Simulation summary

- La2Ru6InSi3 (No. 25): DFT-PBEsol unit-cell parameter a 3.722 Å, unit cell dimension b 5.578 Å, cell length c 10.03 Å, density 8.642 g/cc, mean nearest-neighbour distance 2.570 Å, minimum first-shell distance around La 3.132 Å
- NaCl-type cesium iodide: DFT (LDA) mean high-frequency relative permittivity 3.043, directionally averaged long-wavelength refractive index 1.744, birefringence Δn (ne − no) 0.000; vs measured: CsI (Pm-3m): electronic permittivity = 3.04 (infrared optical spectra), refractive index = 1.8 (298 K, Tl-activated)
- Ba2TiVO6 (No. 123), +1% strain applied along the [001] axis: DFT-r2SCAN average lateral strain -0.299 %
- Mn6AgZnN2 (P4/mmm): RPBE magnetic moment 1.07 μB per atom